DFT results

fcc Rh Σ11 (113)[1-10] symmetric tilt GB with Cu at the boundary, substituting for Rh, 1.19 solute atoms per nm²; r2SCAN meta-GGA; d_min(Cu-Rh) 2.51 Å; Bader charge on the copper solute 0.23 e; dilation normal to the GB plane relative to the clean GB -0.01 Å